DFT results

Formula & Symmetry & Case & Theory & Average volume per atom [A^3/atom] \\
\hline
In2Al3BN6 & R3 & - & PET-OMat-S (machine-learned potential) & 11.9 \\
Ga$_{2}$Al$_{3}$AsSb$_{4}$ & Cm & - & HSE06 & 27.9 \\
ScNiAl$_{2}$ & Cmcm & +3.6% uniaxial strain along [100] & revTPSS & 15.8 \\
cesium hexafluororhenate(IV) (Cs$_{2}$ReF$_{6}$) & P-3m1 & +0.75% biaxial strain in the (0001) plane & r2SCAN & 19.0 \\
ordered HgSe$_{0.5}$Te$_{0.5}$ & Pmmn & - & SevenNet-l3i5 (machine-learned potential) & 27.0 \\
Hf4ZnC3 & P63/mmc & - & MACE-MPA-0 (machine-learned potential) & 14.5 \\
Nb4VRh5 & P4/mmm & -1.5% biaxial strain in the (001) plane & r2SCAN & 14.9 \\
Rb$_{2}$InGaAs$_{2}$O & Cm & at 1 GPa & PBEsol & 24.8 \\